Simulation summary

At the r²SCAN+rVV10 level, a surface O atom (bonded to 3 Zr, and to Zr of the adsorbate; 0.8 Å below the adsorbate-free surface's top heavy atom) beside intact adsorbed ZrCp(NMe2)3 on hydroxylated monoclinic ZrO2(-111), with 4.5 bridging OH per nm² (coverage 0.75 per nm²) (remark: partly dissociated, with a bond stretched by over 18%; a bond of the surface opens) shows a shortest O-Zr bond distance of 2.20 Å, a maximum O–Zr bond length of 2.31 Å and an O–Zr bond length to the adsorbate of 2.39 Å.